Simulation summary

PbZrO3 (P4mm)
functional: optB86b-vdW
average electron effective mass: 0.33 m₀

monoclinic LaCN2Cl (P2_1/m, #11)
functional: LDA
average electron effective mass: 1.95 m₀

rhombohedral CS14 (R-3m, #166), under biaxial strain of +3% in the (0001) plane, other dimensions fixed
functional: LDA
average electron effective mass: 0.78 m₀

SiC (I-4)
functional: vdW-DF
average electron effective mass: 0.31 m₀
expt.: SiC (alpha, wurtzite, P63mc): electron mass = 0.6 m_e (300 K)

monoclinic C6H4N2Se (P2_1/c, #14), at 1.5 gigapascals
functional: r2SCAN+rVV10
average electron effective mass: 2.47 m₀

tetragonal Cu2HgTiS4 (I-42m, #121), ε = +2.25% along [100], all other strain components zero
functional: WC
average electron effective mass: 0.67 m₀

monoclinic C18H10I2O2S2 (P2_1/c, #14)
functional: LDA
average electron effective mass: 1.46 m₀

monoclinic Ag2ZnSiSSe3 (Cm, #8), under biaxial strain of +2.4% in the (001) plane, other dimensions fixed
functional: PBEsol
average electron effective mass: 0.10 m₀

Ba2SnTe3 (C2/c), +1.5% biaxial strain in the (001) plane, other dimensions held
functional: r2SCAN
remark: doubtful
average electron effective mass: 0.34 m₀

rhombohedral BaZnGe2O6 (R-3, #148)
functional: WC
average electron effective mass: 0.36 m₀

C26H26Br2N2Se3 (P-1)
functional: PBEsol+D3(BJ)
average electron effective mass: 1.68 m₀

orthorhombic Ag3AsS4 (silver tetrathioarsenate) (Pmn2_1, #31), at 1 gigapascals
functional: r2SCAN
average electron effective mass: 0.21 m₀

triclinic BaSrCuAsO (P-1, #2)
functional: r2SCAN
average electron effective mass: 0.75 m₀

rhombohedral CdGeO3 (cadmium metagermanate) (R-3c, #167)
functional: PBEsol
average electron effective mass: 0.18 m₀

WMoS3Se, free-standing 2D crystal, uniaxial strain of +2% in the sheet plane, transverse to the shortest primitive vector
functional: HISS
average electron effective mass: 0.31 m₀

rhombohedral Li3SbS3 (lithium thioantimonate(III)) (R-3, #148), (0001) in-plane biaxial strain of +1%
functional: r2SCAN
average electron effective mass: 0.94 m₀

orthorhombic S (elemental sulfur) (Cmcm, #63), at 3 gigapascals
functional: r2SCAN
average electron effective mass: 0.25 m₀

TiO2(B) (C2/m), -1% uniaxial strain along [100]
functional: GFN1-xTB (tight binding)
remark: doubtful
average electron effective mass: 2.42 m₀
expt.: unstrained TiO2 (anatase, I41/amd): electron mass = 1 m_e (approximate)

Na3LiSe4 (Amm2)
functional: vdW-DF3-opt2
remark: doubtful
average electron effective mass: 0.54 m₀

Na2ScAsSe2S2 (P2/m), on the lattice of Na2ScSbSe2S2
functional: optPBE-vdW
remark: doubtful
average electron effective mass: 0.27 m₀

Ba5TaSb3O15 (P3m1)
functional: mBJ
average electron effective mass: 0.51 m₀

BaBiSbO6 (P312)
functional: PBEsol
average electron effective mass: 0.48 m₀

monoclinic C12H12S4 (P2_1/c, #14), at 6 gigapascals
functional: HSE06+D3(BJ)
average electron effective mass: 4.14 m₀

litharge (plumbous oxide), sheared by +4.5% between the [100] and [001] axes
functional: HISS
average electron effective mass: 0.34 m₀

rhombohedral CsBrF2 (R-3m, #166)
functional: SCAN
average electron effective mass: 1.25 m₀

monoclinic ZnN6 (C2, #5), at 4 gigapascals
functional: vdW-DF2
remark: doubtful
average electron effective mass: 1.02 m₀

RuO4 (C2/c), +1% biaxial strain in the (001) plane
functional: BEEF-vdW
average electron effective mass: 2.94 m₀

3R-LaCuO2, (10-10) in-plane biaxial strain of -0.8%
functional: r2SCAN+D4
average electron effective mass: 0.71 m₀

monoclinic Pb3TeSeI2 (Cm, #8)
functional: r2SCAN
average electron effective mass: 0.50 m₀

trigonal InGaS2 (P3m1, #156), at the lattice parameters of InGaSe2
functional: rev-vdW-DF2
average electron effective mass: 0.16 m₀

orthorhombic SrGeSe2 (Pmc2_1, #26), at the lattice parameters of SrSnSe2
functional: PBEsol
average electron effective mass: 0.36 m₀

monoclinic KNaThCl6 (Cm, #8), at the lattice parameters of KNaPuCl6
functional: PBEsol
remark: doubtful
average electron effective mass: 7.25 m₀